{"formula": "SrTiO3 (perovskite, 4 f.u. cell, 1 Ba in place of Sr)", "case": "(001) film at +1% biaxial strain, space group Pmm2, pseudocubic axes a ≤ b", "xc": "PBEsol on r²SCAN+rVV10 geometries", "remark": "not checked against measurements; for one orientation of the dopants", "mean Born effective charge of Ba along a [e]": 2.77, "mean Born effective charge of Ba along b [e]": 2.77, "mean Born effective charge of Ba along c [e]": 2.71, "mean Born effective charge of Sr along a [e]": 2.59, "mean Born effective charge of Sr along b [e]": 2.59, "mean Born effective charge of Sr along c [e]": 2.55}